ordered Al<sub>1.5</sub>Ga<sub>0.5</sub>NAs (space group Cmm2) / LDA / computed band gap 0.00 eV
InAgIrZr (space group F-43m) / r2SCAN / volume 18.2 Å³ per atom
MgPb2I6 (space group C2/m) / rVV10 / lowest optical phonon at the zone centre (negative if imaginary) 13.40 cm⁻¹
PtSn<sub>2</sub>S<sub>6</sub> (space group P-3m1) / rVV10 / bulk modulus 42 GPa
MnCr<sub>3</sub>Hf<sub>2</sub> (space group R-3m) / r2SCAN (remark: without LO-TO splitting) / highest zone-center phonon 353 cm⁻¹
ordered ZrS<sub>0.5</sub>SeTe<sub>0.5</sub> (space group Pm) / r2SCAN+D3(BJ) / lattice constant a 6.395 Å / lattice constant b 3.806 Å / lattice constant c 6.582 Å / density 5.184 g/cm³ / mean distance to the nearest neighbour 2.657 Å / β of the conventional cell 90.75 °
YLa<sub>2</sub>F<sub>3</sub>Br<sub>6</sub> (space group C2/m) / r2SCAN+D3(BJ)-ATM / hole mass (harmonic mean over directions) 1.679 m_e / highest zone-centre vibration of the computed cell 462.1 cm⁻¹
AgLi<sub>4</sub>Cl<sub>5</sub> (space group R3m) / GW (G0W0 from PBEsol) / computed smallest direct gap 4.915 eV